When random substitution of nickel by palladium in Ni-Al compound NiAl (Pm-3m) (6.1 per 100 lattice sites, or 12% of the Ni sites) is calculated with r2SCAN on PBEsol geometries, the approximate percentage of the projected density of states at EF on Ni atoms is 83 %, the approximate percentage of the projected density of states at EF on Al atoms is 9 % and the approximate percentage of the projected density of states at EF on Pd atoms is 8 %.